* Ti2ZrMoC4 [R3m]: PET-OMAD-S (machine-learned potential) bulk modulus K 254 GPa
* orthorhombic Ca2Zn2CuAl [Cmcm]: DFT-r2SCAN bulk modulus K 60 GPa